Calculations on KYS2 (potassium yttrium sulfide) (R-3m) (under uniaxial strain of -1.5% in the [1-100] direction) with GGA-PBE yield a lowest optical phonon frequency at Γ (imaginary shown as negative) of 99.65 1/cm, a relative permittivity εr (electronic contribution, averaged over directions) of 4.803 and a mean long-wavelength refractive index of 2.192.
With PET-OMat-S (machine-learned potential), we obtain for intermetallic CoAuSn8 (C222) a lowest optical phonon frequency at Γ (imaginary shown as negative) of 40.12 1/cm.